First-principles data

orthorhombic La-Au-Zn compound La<sub>3</sub>Au<sub>2</sub>Zn<sub>9</sub> (space group Immm, orthorhombic)
functional: r2SCAN meta-GGA
interband ε2 (3 eV): 8.4
interband ε2 (5 eV): 7.4

orthorhombic Y-Mg-Ag compound YMg<sub>7</sub>Ag<sub>5</sub> (space group Imm2, orthorhombic)
functional: r2SCAN meta-GGA
interband ε2 (3 eV): 8.9
interband ε2 (5 eV): 3.2

hexagonal Mo-Ru compound MoRu<sub>3</sub> (space group P-6m2, hexagonal)
functional: r2SCAN meta-GGA
interband ε2 (3 eV): 29
interband ε2 (5 eV): 9.8

tetragonal Mg-Pt-Zn compound Mg<sub>3</sub>Pt<sub>12</sub>Zn (space group P4/mmm, tetragonal)
functional: r2SCAN meta-GGA
interband ε2 (3 eV): 12
interband ε2 (5 eV): 5.1

Mg5Ag6Al (space group Immm)
functional: r2SCAN meta-GGA
interband ε2 (0.5 eV): 56
interband ε2 (0.75 eV): 25
interband ε2 (1 eV): 10
interband ε2 (1.25 eV): 8.8
interband ε2 (1.5 eV): 9.0
interband ε2 (2 eV): 23

Mo3Rh3Pt2 (space group Pmmm)
functional: r2SCAN meta-GGA
interband ε2 (3 eV): 25
interband ε2 (5 eV): 7.9

Mg8Au2In3 (space group Cmmm)
functional: r2SCAN meta-GGA
interband ε2 (3 eV): 11
interband ε2 (5 eV): 1.9

mooihoekite Cu<sub>9</sub>Fe<sub>9</sub>S<sub>16</sub>
functional: r2SCAN meta-GGA
interband ε2 (0.5 eV): 6.4
interband ε2 (0.75 eV): 5.9
interband ε2 (1 eV): 5.5
interband ε2 (1.25 eV): 12
interband ε2 (1.5 eV): 14
interband ε2 (2 eV): 17